Crystal & System & Functional & Remark & Result \\
\hline
amorphous 1:1:2 indium-gallium-zinc oxide & Zn atom (bonded to 4 O at 1.93 to 2.05 Å) (the higher in coupling of 2 such), quenched, defect-free, sample ID 5 & HSE06 on r²SCAN geometries & such values missed their lab check; a learned potential made the glass & ⁶⁷Zn quadrupolar coupling constant C_Q 26.6 MHz \\
reduced-density amorphous InGaZnO$_4$ (ρ = 5.53 g cm⁻³) & Zn atom (bonded to 4 O; 3.51 Å from the defect) at interstitial H (charge -1; as H on metal; nearest metals In at 1.9 Å, In at 2.0 Å, Zn at 2.2 Å, Ga at 3.2 Å and Zn at 3.3 Å) & LAK on r²SCAN geometries & such values missed their lab check; a learned potential made the glass; usually not the lowest form at this charge & ⁶⁷Zn quadrupolar coupling constant C_Q 14.3 MHz \\
amorphous 3:1:2 indium-gallium-zinc oxide & Zn atom (bonded to 4 O; 3.30 Å from the defect) at an O vacancy holding one H (charge +1; as H on metal; the missing O was bonded to 3 In and 1 Zn; nearest metals Zn at 2.0 Å, In at 2.2 Å, In at 2.5 Å, In at 2.5 Å and In at 3.6 Å) & r2SCAN & such values missed their lab check; a learned potential made the glass & ⁶⁷Zn quadrupolar coupling constant C_Q 19.1 MHz; asymmetry parameter η of the electric field gradient tensor 0.81 \\
amorphous oxide of In and Zn in the atomic ratio 1:3 & Zn atom (neighbours O at 1.93, 1.98 and 2.00 Å; H at 1.69 Å; nearest metal Zn at 2.83 Å; 1.69 Å from the defect) at an O vacancy holding one H (charge +1; as H on metal; the missing O was bonded to 1 In and 3 Zn; nearest metals Zn at 1.9 Å, Zn at 2.0 Å, In at 2.3 Å, Zn at 2.4 Å and Zn at 3.1 Å) & LAK on r²SCAN geometries & such values missed their lab check; a learned potential made the glass & ⁶⁷Zn quadrupolar coupling constant C_Q 9.5 MHz; asymmetry parameter η of the electric field gradient tensor 0.43 \\